DFT results

According to r2SCAN + harmonic transition-state theory, missing N atom near the interface of an Al₂SiO₅ film on GaN(0001) (0.8 Å into the GaN from interface 2, the N face, (000-1), of GaN against Al2SiO5, total charge +1, reaction: among the atoms of the N vacancy + H2, a step that breaks Ga-H and Si-H and forms Ga-H and Si-H) (remark: one path at one site in one model; a more direct path may be much lower; only H's modes are counted, with one too many at the saddle; no tunnelling; not checked against measurements) has a k_H/k_D for the forward reaction at 125 °C of 1.1, a k_H/k_D for the forward reaction at 400 °C of 1.0, a reverse H/D kinetic isotope effect at 125 °C of 1.1 and a reverse H/D kinetic isotope effect at 400 °C of 1.0.